Computed values

a-In–Ga–Zn–O with cation ratio In:Ga:Zn = 1:1:4, Zn atom (bonded to 5 O; to 4 O without the defect; 3.67 Å from the defect) at interstitial H (charge -1; as H on metal; nearest metals Zn at 1.6 Å, Ga at 2.2 Å, Ga at 2.6 Å, Ga at 3.0 Å and Zn at 3.1 Å); r2SCAN (remark: such values missed their lab check; a learned potential made the glass; usually not the lowest form at this charge; includes a lasting rearrangement of the glass); quadrupole coupling C_Q of ⁶⁷Zn 8.6 MHz; field-gradient asymmetry η 0.80
4H-SiC, magnesium-fluorine pair (Mg_Si–F_i), hexagonal Si site, spin moment 1 μB in charge state -2 and 0 μB in charge state -3; r2SCAN (remark: one charge is never the lowest (negative U); the pair isn't bound at some charges; such values missed their lab check); relaxation energy (charge -2, from the geometry of charge -3) 0.43 eV; Huang Rhys factor (charge -2, from the geometry of charge -3) 8.0; effective phonon energy (charge -2, along the -2/-3 configuration coordinate) 47 meV; relaxation energy (charge -3, from the geometry of charge -2) 0.67 eV; Huang Rhys factor (charge -3, from the geometry of charge -2) 11; effective phonon energy (charge -3, along the -2/-3 configuration coordinate) 58 meV
a-In–Ga–Zn–O with cation ratio In:Ga:Zn = 3:2:1, Ga atom (with a share of the trapped electrons; neighbours O at 1.83, 1.89 and 1.91 Å; nearest metal Ga at 2.44 Å; 1.66 Å from the defect) at an O vacancy (charge 0; the missing O was bonded to 2 In and 2 Ga; nearest metals Ga at 1.7 Å, Ga at 1.8 Å, In at 2.0 Å, In at 2.4 Å and In at 3.5 Å); HSE06 ΔSCF on r2SCAN geometries (remark: not checked against measurements; a learned potential made the glass; includes a lasting rearrangement of the glass); core-level Ga 2p binding-energy shift (relative to its element's mean in the defect-free film) -0.38 eV
the aqueous cleavage of the Y-O bond of YF2(H2O)-OY(OH)2(H2O) (a cluster model of Y2O3) by H3PO4, 3 further explicit waters, etchant at 1 mol/L, a path on which the metal first binds the new group; B3LYP-D4/C-PCM (remark: this method missed its lab check; rough, as its top isn't a saddle; the metal has fewer neighbors than in many solids, so may react far more easily than its film; the metal may hold too few waters; ωB97M-V's barriers on metals are below measured ones; forms with a further bridge, which can be much lower, were left out); Gibbs energy rise at 25 °C (between the two points that set ωB97M-V's barrier) 19.4 kJ/mol
clean c-TaN(100) with a distorted structure, C atom (bonded to 3 H and O) of intact adsorbed SiMe3(OMe), coverage = 0.65/nm2; PBEsol ΔSCF on r2SCAN+rVV10 geometries (remark: not checked against measurements; the thin slab distorts; the surface is metastable, as it has a lower form; the slab is probably too thin, so it may be 0.4 eV off; at best metastable, as a reacted form is lower); core-level C 1s binding-energy shift (relative to C bonded to 3 H and O in gaseous SiMe3(OMe), after adding the adsorbate-free surface's work function) -1.25 eV
MgAl2O4 spinel (Fd-3m), W on Mg's site; G0W0@r2SCAN + r2SCAN relaxation energies (remark: spin-orbit coupling matters here, and is left out; less sure for a partly filled d or f shell; an unsure finite-size correction; the host's gap may be too narrow; not converged with the cell's size; not checked against measurements); transition level above valence band (+4/+3) 2.40 eV
PtAl2 (Fm-3m), solute Nb atoms, element-rich limits at μ_i = μ_i(pure element) or where a vacancy formation energy reaches zero, other compounds neglected; PBEsol on r2SCAN geometries (remark: the same calculation in r2SCAN missed its lab check); equilibrium activation energy of diffusion by Al vacancies, from its most stable site (Pt-rich) 2.27 eV; equilibrium activation energy of diffusion by Al vacancies, from its most stable site (Al-rich) 3.57 eV
ordered In0.5Al0.5P (P-4m2), boron dopant on a phosphorus site (B_P); HSE06; emission width at 300 K (electron capture at charge -1) 0.32 eV
bulk MnCl2 (R-3m), etch reaction MnCl2(s) + 2 SMe2(g) → MnCl2(SMe2)2(g); ωB97M-V//r2SCAN+rVV10 (remark: only r2SCAN+rVV10 has a lab check's verdict); overall reaction energy per atom removed 0.64 eV
polar orthorhombic (Pca21) Hf0.5Zr0.5O2 with Sr on 3.12% of the cation sites and Ta on 6.25% of the cation sites, stress-free, one quasi-random Zr15Hf14Ta2SrO64 cell, lowest unconstrained path found for polarization reversal in 32 formula units; r2SCAN+rVV10; volume per cation site (at the transition state) 33.79 Å³; computed band gap (at the transition state) 4.42 eV
[Pb(C4H3O6)(H2O)2]⁻(aq), square pyramidal, singlet, ligand bound by 1 alcohol O, 1 alcohol OH and 1 carboxyl O, protonated at coordinated alcohol O; ligand, in any protonation state: L-tartrate; B3LYP-D4/C-PCM with 12 explicit outer waters; mean bond length from Pb to the ligand's alcohol O 2.285 Å; mean bond length from Pb to the ligand's carboxyl O 2.556 Å; mean bond length from Pb to the ligand's alcohol OH 2.879 Å; mean bond length from Pb to water 2.599 Å; number of hydrogen bonds donated to the outer waters 4; number of hydrogen bonds accepted from the outer waters 10
β-Si3N4(0001) surface terminated with 6.0 NH2 and 6.0 NH per nm², band of the antisymmetric Si-N stretch of NH bonded to two Si (one mode per cell) at the reacting site after the step N-H* + SiH3(NiPr2) → N-SiH3* + HNiPr2, lateral cell size 1.5 nm²; PBEsol (remark: not checked against measurements; the product may have lower forms); infrared intensity (per cell, field normal to the surface) 110 km/mol